Computed values

crystal & case & method & remark & electric quadrupole coupling constant C_Q of the O-17 nucleus [MHz] \\
\hline
amorphous Ga-Zn oxide (Ga:Zn = 1:1) & O atom (bonded to 3 Zn; 3.25 Å from the defect) at an O vacancy holding one H (charge -1; as H on metal; the missing O was bonded to 1 Ga and 2 Zn; nearest metals Ga at 1.7 Å, Zn at 2.0 Å, Zn at 2.3 Å, Zn at 2.8 Å and Ga at 3.6 Å) & HSE06 on r2SCAN geometries & such values missed their lab check; a learned potential made the glass; it may ionize in a larger cell; metals trap two of the electrons & 5.33 \\